Simulation summary

Crystal & Symmetry & System & Functional & Result \\
\hline
VS2 (vanadium(IV) sulfide) & No. 136 & - & HSE06 & DOS near EF (about ±0.4 eV) 0.570 states/eV per atom \\
Fe9Pt2Ni & P4/mmm & - & PBEsol & DOS near EF (about ±0.4 eV) 1.195 states/eV per atom; spin polarization near the Fermi level -29.55 %; maximum site-projected spin moment 2.682 Bohr magnetons \\
Zr6RuBi2 & No. 157 & neutral Ru on the Bi site, 27-atom cell & HSEsol & DOS near EF (about ±0.4 eV) 0.731 states/eV per atom \\
Y3Sb2Se & P-3m1 & - & r²SCAN+SOC & DOS near EF (about ±0.4 eV) 0.296 states/eV per atom \\
Pd2Au7 & No. 162 & Ni-for-Au substitution (next to 6 Au and 6 Pd), 1 in 21 & PBEsol & DOS near EF (about ±0.4 eV) 0.486 states/eV per atom \\
NiAu3 & No. 12 & - & optB88-vdW & DOS near EF (about ±0.4 eV) 0.736 states/eV per atom \\
NiAs-type IrSn & P63/mmc & Zr substituting for Sn, 6.25% Zr & LDA & DOS near EF (about ±0.4 eV) 0.463 states/eV per atom \\
TaWO4 & Cm & neutral W vacancy, 36-atom cell & HSE06+D3(BJ) & DOS near EF (about ±0.4 eV) 0.152 states/eV per atom \\